- Al7P4As3 [R3m]: r²SCAN theoretical lowest direct band-gap energy E_dir 2.689 eV
- Mg2RuH6 [Fm-3m, no. 225]: PBEsol theoretical lowest direct band-gap energy E_dir 2.981 eV
- B3P2Sb [P3m1, no. 156], -0.75% biaxial strain in the (0001) plane: HSE06 theoretical lowest direct band-gap energy E_dir 2.413 eV
- Pb2GeSe2Te [P3m1], on the lattice of Pb2SnSe2Te: evGW0@r2SCAN theoretical lowest direct band-gap energy E_dir 1.101 eV
- SrTiP2O8 [C2/m, no. 12]: HSE06 theoretical lowest direct band-gap energy E_dir 4.407 eV
- ordered In0.5Ga0.25Al0.25N [P-42m, no. 111], -2% biaxial strain in the (001) plane: MS-B86bl theoretical lowest direct band-gap energy E_dir 0.816 eV
- ordered Mg0.75Zn0.25O [Pmmm, no. 47], -1.2% biaxial strain in the (001) plane: HSE06 theoretical lowest direct band-gap energy E_dir 5.541 eV
- SiC [P3m1, no. 156], +3% uniaxial strain along [11-20]: HSE06 theoretical lowest direct band-gap energy E_dir 3.780 eV, elastic strain energy 13.58 meV/atom, uniaxial stress σ (positive in tension) 13.84 GPa [expt.: unstrained SiC (3C, F-43m): smallest direct gap 6.0 eV (298 K)]
- ScInGaN3 [P3m1, no. 156], +0.75% uniaxial strain along [0001]: r²SCAN theoretical lowest direct band-gap energy E_dir 2.129 eV
- Ga3AlPN3 [Pm, no. 6]: HSE06 theoretical lowest direct band-gap energy E_dir 0.746 eV
- MgAgCl3 [R-3, no. 148], +3% biaxial strain in the (0001) plane: PBEsol+D3(BJ) theoretical lowest direct band-gap energy E_dir 3.254 eV
- yavapaiite-type BaZrP2O8: LDA theoretical lowest direct band-gap energy E_dir 4.352 eV